crystal & system & method & remark & result \\
\hline
amorphous Ga-Zn oxide (Ga:Zn = 1:1) & O atom (bonded to 1 Ga and 2 Zn; 3.00 Å from the defect) at interstitial H (charge +1; as a hydroxyl; nearest metals Zn at 2.2 Å, Zn at 2.5 Å, Ga at 2.7 Å, Zn at 2.7 Å and Ga at 2.8 Å) & r²SCAN & not checked against measurements; a learned potential made the glass; includes a lasting rearrangement of the glass; without the cell's charged background, about 0.2 eV higher per unit of positive charge; with the core hole its sign may differ & O 1s binding energy shift without final-state effects, relative to the O average in the defect-free film -0.20 eV; defect-induced initial-state shift in the O 1s binding energy of the same atom 0.04 eV \\
a-SiO2 with CH3 bonded to surface Si at 4.1 groups/nm² & O atom (bonded to C and Hf; one of 4 alike) of intact adsorbed Hf(OEt)4, 0.34 nm⁻² coverage & PBEsol ΔSCF on r²SCAN+rVV10 geometries & its lab check passed, but had no case like this; one small patch, and a learned potential made the glass & O 1s core-level binding energy (CLBE, from the surface's pre-adsorption vacuum level, aligned to one measured peak) 535.83 eV; ΔE_B(O 1s) relative to the substrate line -1.47 eV \\
SiH3CH3 adsorbed on Ni-terminated δ-Ni2Si(100) (axes b < a < c) precovered with 7.6 CH3 per nm² & 1.05 nm² cell & rev-vdW-DF2 & this method missed its lab check on clean surfaces & adsorption energy (negative values indicate binding) -0.24 eV \\
octafluorocyclobutane adsorbed on hydroxylated bixbyite In2O3(111), with 3.4 bridging OH per nm² & associative (non-dissociative) adsorption at 0.56 nm⁻² & r²SCAN+rVV10 & - & minimum non-bonding separation of adsorbate F from surface In 3.26 angstrom; largest Δd(C-F) on adsorption 0.010 angstrom \\
product complex of the gas-phase ligand exchange MgCp2 + AlCl3 → MgCpCl + AlCpCl2 & singlet spin state & ωB97M-V//ωB97X-D3(BJ) & not checked against measurements & enthalpy change from the free reactants at 298 K -131.5 kJ mol⁻¹ \\
amorphous mixed oxide of indium, gallium and zinc in the atomic proportions 4:1:1 & O atom (neighbours In at 2.16 Å (which has 6 O), In at 2.16 Å (6 O), In at 2.23 Å (6 O), In at 2.24 Å (6 O)), no defects, quench #7, broadening = 1 eV, energy calibrated to expt. ZnO peak & LAK with a full core hole on r²SCAN geometries & such values missed their lab check; a learned potential made the glass & rising-edge energy at 0.25 Mb in the O K-edge absorption spectrum 531.76 eV; O K-edge XAS centroid (528–548 eV) 538.06 eV; O K-edge NEXAFS peak position (1st of 2) 533.2 eV; energy position of oxygen K-edge XANES peak 2 of 2 538.0 eV \\
hydroxylated monoclinic HfO2(-111), with 2.3 terminal OH and 2.3 bridging OH per nm², then modified (added HCl: 0.8 per nm²) & recoil ejection of H2O from the surface, kick along the outward normal to the group H2O as a whole, which has 1 O-Hf bond to the surface and whose O lies 0.59 Å below the highest atom, 1.31 nm² cell at 0 K & HSE06 on r²SCAN geometries & not checked against measurements & unrelaxed removal energy of neutral H2O (all atoms fixed) 1.67 eV \\
gas-phase ligand-exchange TS for TaH3I2 + SiH4 → TaH4I + SiH3I & singlet pathway & ωB97X-D3(BJ) & - & distance between the Si and I atoms of the bond being made 2.75 angstrom; Mayer's bond order for the nascent silicon-iodine bond 0.63 \\